formula	space group	theory	result
orthorhombic BaSiN2	Cmce, no. 64	DFT (r2SCAN)	root-mean-square displacement of Ba along one axis at 298 K 0.085 Å; root-mean-square displacement of Si along one axis at 298 K 0.066 Å; root-mean-square displacement of N along one axis at 298 K 0.085 Å
monoclinic CoV2S6	C2/m, no. 12	r2SCAN+rVV10	root-mean-square displacement of Co along one axis at 298 K 0.100 Å; root-mean-square displacement of V along one axis at 298 K 0.080 Å; root-mean-square displacement of S along one axis at 298 K 0.090 Å
Th2N2S	P-3m1	DFT (r2SCAN)	root-mean-square displacement of Th along one axis at 298 K 0.060 Å; root-mean-square displacement of N along one axis at 298 K 0.075 Å; root-mean-square displacement of S along one axis at 298 K 0.081 Å
matlockite-type lead fluoroiodide	-	r2SCAN+rVV10	root-mean-square displacement of Pb along one axis at 298 K 0.145 Å; root-mean-square displacement of I along one axis at 298 K 0.138 Å; root-mean-square displacement of F along one axis at 298 K 0.143 Å
tetragonal MgMnVF6	P4_2nm, no. 102	r2SCAN+U	root-mean-square displacement of Mg along one axis at 298 K 0.084 Å; root-mean-square displacement of Mn along one axis at 298 K 0.087 Å; root-mean-square displacement of V along one axis at 298 K 0.077 Å; root-mean-square displacement of F along one axis at 298 K 0.107 Å
YNi2Al3	P6/mmm	DFT (r2SCAN)	root-mean-square displacement of Y along one axis at 298 K 0.076 Å; root-mean-square displacement of Ni along one axis at 298 K 0.074 Å; root-mean-square displacement of Al along one axis at 298 K 0.075 Å
orthorhombic Y2Ru2Al	Immm, no. 71	DFT (r2SCAN)	root-mean-square displacement of Y along one axis at 298 K 0.091 Å; root-mean-square displacement of Ru along one axis at 298 K 0.098 Å; root-mean-square displacement of Al along one axis at 298 K 0.092 Å
cubic SrCaAuSb	F-43m, no. 216	r2SCAN+rVV10	root-mean-square displacement of Sr along one axis at 298 K 0.113 Å; root-mean-square displacement of Ca along one axis at 298 K 0.119 Å; root-mean-square displacement of Au along one axis at 298 K 0.183 Å; root-mean-square displacement of Sb along one axis at 298 K 0.108 Å
orthorhombic KNaS	Pnma, no. 62	DFT (r2SCAN)	root-mean-square displacement of K along one axis at 298 K 0.143 Å; root-mean-square displacement of Na along one axis at 298 K 0.135 Å; root-mean-square displacement of S along one axis at 298 K 0.117 Å
tetragonal PrCuAl3	I4mm, no. 107	DFT (r2SCAN)	root-mean-square displacement of Pr along one axis at 298 K 0.073 Å; root-mean-square displacement of Cu along one axis at 298 K 0.086 Å; root-mean-square displacement of Al along one axis at 298 K 0.085 Å
YIrAl	Pnma	DFT (r2SCAN)	root-mean-square displacement of Y along one axis at 298 K 0.081 Å; root-mean-square displacement of Ir along one axis at 298 K 0.079 Å; root-mean-square displacement of Al along one axis at 298 K 0.084 Å
triclinic BaCoP2O7	P-1, no. 2	r2SCAN+U	root-mean-square displacement of Ba along one axis at 298 K 0.095 Å; root-mean-square displacement of Co along one axis at 298 K 0.094 Å; root-mean-square displacement of P along one axis at 298 K 0.082 Å; root-mean-square displacement of O along one axis at 298 K 0.105 Å